PW91 gives monoclinic NaOH (P21/m) an electron effective mass of 0.48 electron masses.
DFT (PBEsol) gives La2NClI2 (P-4m2) an electron effective mass of 0.68 electron masses.